Formula; Space group; Theory; Remark; Result
Co4FeZr; F-43m; r²SCAN; -; "density 8.315 g/cm³; mean distance to the nearest neighbour 2.515 Å; lattice constant a 6.737 Å; mean distance from Co to its 6 nearest neighbours 2.382 Å; mean distance from Fe to its 6 nearest neighbours 2.792 Å"
ErWO4; Cmmm; GGA-PBEsol; -; "density 8.940 g/cm³; mean distance to the nearest neighbour 1.987 Å; lattice constant a 6.835 Å; lattice constant b 6.995 Å; lattice constant c 3.225 Å; mean distance from the Er site to its 6 nearest neighbours 2.242 Å"
VW3; Cmcm; GGA-PBEsol; -; "density 16.67 g/cm³; mean distance to the nearest neighbour 2.668 Å; lattice constant a 8.754 Å; lattice constant b 8.812 Å; lattice constant c 3.111 Å; mean distance from the W site to its 14 nearest neighbours 2.873 Å"
Mn3MgSeSTe2; Pm; r²SCAN; not the ground state; "density 4.106 g/cm³; mean distance to the nearest neighbour 2.561 Å; lattice constant a 7.416 Å; lattice constant b 4.319 Å; lattice constant c 7.420 Å; β of the conventional cell 109.1 °"
strontium hexafluorogermanate (SrGeF6); R-3; GGA-PBEsol; -; "density 3.386 g/cm³; mean distance to the nearest neighbour 1.886 Å"
GaAu2Ti; Fm-3m; GGA-PBEsol; -; "density 13.06 g/cm³; mean distance to the nearest neighbour 2.764 Å; lattice constant a 6.383 Å; mean distance from the Ga site to its 8 nearest neighbours 2.764 Å"
PtAl3; P63/mmc; r²SCAN; -; "density 7.271 g/cm³; mean distance to the nearest neighbour 2.510 Å; lattice constant a 4.370 Å; lattice constant c 7.623 Å; mean distance from the Pt site to its 11 nearest neighbours 2.693 Å"
Zr2SSe3; P-1; r²SCAN+rVV10; -; "density 4.857 g/cm³; mean distance to the nearest neighbour 2.621 Å; lattice constant a 6.677 Å; lattice constant b 7.521 Å; lattice constant c 7.522 Å; mean distance from the Zr site to its 6 nearest neighbours 2.660 Å"